Computed values

Crystal, Symmetry, Case, Method, Remark, Result, observed
OH-terminated α-cristobalite SiO2(101) with 4.9 OH nm⁻² as single silanols, -, "reaction O-H* + GeF4 → O-GeF3* + HF (first ligand exchange), 1.63 nm² cell", RPBE//r2SCAN+rVV10, not checked against measurements, reactant adsorption energy (negative if bound) 0.29 eV; net energy change from isolated reactants to isolated products 0.15 eV, -
bare α-Al2O3(0001), -, "band of the Al-N stretch of N bonded to Al and two C (mixed with the motion of the slab's own bonds; symmetric N-C stretch of CH3 bonded to N; one mode per cell) at the reacting site after the step SiMe2(NMe2)2 → SiMe2(NMe2)* + NMe2*, 1.4 nm² cell", rev-vdW-DF2, "such values missed their lab check in r2SCAN+rVV10; other bonds also changed, which the equation doesn't show; the product may have lower forms; less sure, as it couples to atoms that were held", band position (harmonic approximation) 636 1/cm, -
amorphous indium zinc oxide with an atomic In:Zn ratio of 5:1, -, "O atom (bonded to 4 In; 2.58 Å from the defect) at an O vacancy with one H 2.8 Å away (charge -1; as H on metal; the missing O was bonded to 3 In; the metals nearest to the vacant site are In at 1.5 Å, In at 1.9 Å, In at 2.3 Å, In at 2.8 Å and In at 3.4 Å)", LAK on r2SCAN geometries, "such values missed their lab check; a learned potential made the glass; metals trap two of the electrons, and in HSE06 such forms are almost never as stable as charge +1", oxygen-17 quadrupolar coupling C_Q 2.96 MHz, -
amorphous indium zinc oxide with an atomic In:Zn ratio of 1:5, -, "In atom (bonded to 5 O at 2.07 to 2.28 Å), defect-free, quenched sample 4", LAK on r2SCAN geometries, "such values missed their lab check, which had only other elements; a learned potential made the glass; the sign means little, as η is near 1", nuclear quadrupole interaction constant C_Q(¹¹⁵In) -94 MHz, -
beta-Ga2O3, C2/m, "Zn on Ga's site, on the Ga site with 4 O neighbours at a mean 1.84 Å, net spin 1 μB at charge 0 and 0 μB at charge -1, in a metastable form at charge -1", r2SCAN meta-GGA, this method missed its lab check, ε(0/1−) − Ev 0.40 eV; Ec − ε(0/1−) 2.62 eV, "Ga2O3 (β, C2/m): defect level above the valence band 0.79 eV (film, for Zn, deep acceptor, Zn on Ga site, Mg-Zn co-doped, optical absorption)"
cubic In2O3, -, "oxygen-gallium pair (O_i–Ga_In), charge +1, C1 symmetry, atom: the defect's O, with 1 O, 1 Ga and 1 In as neighbours", r2SCAN meta-GGA, -, Einstein wavenumber ν̃_E in the stiffest direction with the remaining atoms held fixed 773 1/cm; middle principal Einstein frequency of the atom with the rest of the lattice held fixed 430 1/cm; Einstein-oscillator wavenumber ν̃_E for one atom vibrating along its axis of smallest force constant in an otherwise rigid lattice 225 1/cm, -
amorphous indium gallium oxide with an atomic In:Ga ratio of 2:1, -, "Ga atom (bonded to 4 O at 1.81 to 1.89 Å), defect-free, quenched sample 8", LAK on r2SCAN geometries, such values missed their lab check; a learned potential made the glass, nuclear quadrupole coupling constant C_Q of ⁷¹Ga 21.6 MHz, -
Ru growth on Ru(10-11) by thermal ALD with EBBDRu followed by O3, -, "doses: 10 Pa for 2 s then 100 Pa for 10 s, with 5 s purges, PhEt: ethylbenzene", a mean-field microkinetic model on rev-vdW-DF2 (worse than guessing on published processes), "this model missed its lab check; the precursor already loosens a ligand as it lands; the model has no sink for the precursor's carbon, so any that stays limits growth; no sign that the precursor is stable; saturation is unsure, as dense layers rebuild the surface; rests on which adsorbates are assumed to crowd each other; the precursor may go on decomposing, so the real window may end far lower; the film may be impure; by-products leave only because the model's crowding weakens their binding", "highest temperature of the ALD window, scanned from 50 to 400 °C 400 °C", -
pristine Ir(111), -, "Ru atom (bonded to 6 C, and to 4 Ir of the surface) of intact adsorbed RuCp2, coverage 0.98 per nm²", PBEsol ΔSCF on r2SCAN+rVV10 geometries, "its lab check passed, but had no case like this; partly dissociated, with a bond stretched by over 18%; its calibration, in a metal, may not carry over; at best metastable, as a reacted form is lower; less sure for a transition metal in a compound", Ru 3d5/2 core-level binding energy relative to EF (calibrated against one experimental peak) 279.88 eV, -
"Si(100)-(2×1), with one F on each dimer atom", -, "Zr atom (bonded to 4 N, and to F of the surface) of intact adsorbed Zr(NMe2)4, coverage 0.85 per nm²", r2SCAN on r2SCAN+rVV10 geometries, "at best metastable, as a reacted form is lower", "Bader atomic charge q(Zr) in the electronic ground state 2.36 e; net Bader charge of the core-ionized zirconium atom, core-hole charge included 2.28 e; Bader electron gain ΔN of the adsorbate in response to core ionization (overestimates the transferred charge) 0.15", -
"(NH2 + H)/AlN(10-10) at full coverage (one NH2 atop each surface Al, one H atop each surface N)", -, "band of the N-H stretch of weakly hydrogen-bonded NH bonded to three Al (one mode per cell) at the reacting site before the step N-H* + N-Hf(NH2)3* → (N)2Hf(NH2)2* + NH3 (earlier: HfCl4 binds at N-H and loses Cl as HCl, then NH3 replaces the grafted group's Cl with NH2, releasing HCl (three times)), 0.9 nm² cell", DFT (PBEsol), another conformer than in r2SCAN+rVV10, band position (harmonic approximation) 3268 1/cm, -
β-Si3N4(0001) with 6.0 NH2 and 6.0 NH per nm², -, "band of the rock of NH2 bonded to Si (mixed with the motion of the slab's own bonds; 7 modes per cell) at the reacting site before the step N-H* + MoF6 → N-MoF5* + HF, 1.5 nm² cell", r2SCAN+rVV10, "such values missed their lab check in r2SCAN+rVV10; other bonds also changed, which the equation doesn't show", minimum harmonic wavenumber among the band's modes 869 1/cm; harmonic wave number of the uppermost mode in the band 910 1/cm; harmonic infrared absorption frequency for surface-normal polarisation 901 1/cm; harmonic frequency ω as probed by a surface-parallel IR field 876 1/cm, -
complex of one nitrogen vacancy and 2 hydrogen atoms near the interface of Al2O3 on GaN(0001), -, "1.5 Å into the GaN from interface 1, the Ga face, (0001), of GaN against Al2O3", r2SCAN meta-GGA, one site in one model; an unsure charge correction; not checked against measurements, "Eb relative to 2 free H atoms (positive if bound), at fixed charge q = -3 4.93 eV", -
amorphous Ga-Zn oxide (Ga:Zn = 1:2), -, "Zn atom (with a share of the trapped electrons; neighbours O at 2.01, 2.14 and 2.19 Å; nearest metal Zn at 2.46 Å; 1.97 Å from the defect) at an O vacancy (charge 0; the missing O was bonded to 4 Zn; nearest metals Zn at 1.7 Å, Zn at 1.8 Å, Zn at 2.0 Å, Zn at 3.1 Å and Zn at 3.3 Å)", r2SCAN ΔSCF, not checked against measurements; a learned potential made the glass, Zn 2p core-level shift (CLS) from the mean Zn binding energy in the pristine film -0.05 eV, -
CCCC(C)O* → CCCCC* + O* step on the (101) face of Al/Cu-terminated θ-CuAl2, -, -, harmonic transition-state theory on optB88-vdW//rev-vdW-DF2, the same calculation in rev-vdW-DF2 missed its lab check on barriers; the surface itself rearranges, "log₁₀ of the forward rate constant kf (s⁻¹) at 200 °C 5.5; log₁₀ of the forward rate constant kf (s⁻¹) at 300 °C 6.9; log₁₀ of the forward rate constant kf (s⁻¹) at 400 °C 7.9; 300 °C reverse rate constant per site at unit coverages, log10(k/s⁻¹) -3.9", -
ferroelectric orthorhombic HfO2, -, "zirconium-scandium pair (Zr_Hf–Sc_Hf), charge 0, spin 1/2, about C1 symmetry, nucleus: Hf with 7 O at 2.02 to 2.25 Å, 2.25 Å from the atom with the most spin", r2SCAN on HSE06 geometries, the electron may be partly the host's own; the isotropic part lacks core polarization, Hf-177 isotropic HFCC -14.8 MHz; ¹⁷⁷Hf anisotropic hyperfine parameter b (A∥ = a + 2b) -0.64 MHz, -
amorphous In-Zn oxide (In:Zn = 2:1), -, "O atom (neighbours Zn at 1.92 Å (which has 4 O), In at 2.07 Å (6 O), In at 2.09 Å (5 O)), defect-free, quenched sample 4", LAK ΔSCF on r2SCAN geometries, not checked against measurements; a learned potential made the glass, O 1s core-level shift (CLS) from the mean O binding energy in the pristine film -0.59 eV, -
aqueous reaction of HCl with SnF3-NHSn(OH)3 (a model cluster for the oxidised surface of tin nitride) that breaks the Sn–N bond, -, "3 further explicit waters, etchant at 1 mol/L, its parts already together, a path on which the metal first binds the new group", ωB97M-V/SMD//B3LYP-D4, "this method missed its lab check; no saddle was found, so a constrained structure stands in for it; includes the metal's uptake of water; the metal may hold too few waters; forms with a further bridge, which can be much lower, were left out", Gibbs free energy change ΔG on going from the separated reactants to the second TS (Sn–N scission) at 25 °C -118.2 kJ/mol, -
hydrogen adatom on zirconium (0001), -, -, RPBE, the same calculation in r2SCAN+rVV10 missed its lab check on barriers; the program warned about an electronic state; the slab's magnetism may be an artefact, hopping barrier along the easiest diffusion direction 0.275 eV, -
"oxygen-deficient ferroelectric o-phase ZrO2 (Pca2_1), uncompensated, O-site vacancy fraction 1.56%", -, "(001) film at -2% biaxial strain, Zr32O63 cell, uniform polarization reversal with the polar and spacer layers swapping roles", r2SCAN+rVV10, -, "mean anion displacement between the two polarization states, relative to the cations 0.613 angstrom; effective charge per anion over the polarisation reversal path -2.08 e", -
bare Mo(110), -, "band of the C-H stretch of CH3 bonded to three Mo (the highest in wavenumber of 3 such; one mode per cell) at the reacting site after the step InMe3 → InMe2* + Me*, 1.1 nm² cell", DFT (PBEsol), not checked against measurements; the product may have lower forms, "integrated IR absorption intensity per cell, polarised along the surface normal 0.3 km/mol", -
O-vacancy defect close to the Al2O3 (amorphous)/ZnO(11-20) heterointerface, -, "3.9 Å into the ZnO from interface 2, at a site bonded to 4 Zn, Fermi level at the VBM of ZnO, against O2 molecules", HISS, one site in one model; not checked against measurements, E_f (q = +2) -0.16 eV; E_f (q = +1) 2.39 eV; E_f (q = 0) 4.45 eV, -
reaction HfCp2(NH)Cl2* → HfCp2(NH)Cl* + Cl* on Hf/N-terminated HfN(100), -, -, optB88-vdW//rev-vdW-DF2, the same calculation in rev-vdW-DF2 missed its lab check; the saddle has no imaginary mode on a rigid slab, "ETS − EIS, with the adsorbed reactant as initial state 0.26 eV", -
m-O2Zr, -, "substitutional tin impurity at the zirconium site, charge -1, spin 1/2, about C1 symmetry, nucleus: O with 3 Zr at 2.13 to 2.23 Å and 1 Sn at 2.34 Å, 2.34 Å from the atom with the most spin", HSE06 hybrid DFT, this charge is never the stable one, p-orbital spin population in the atom's PAW sphere 0.034 electrons, -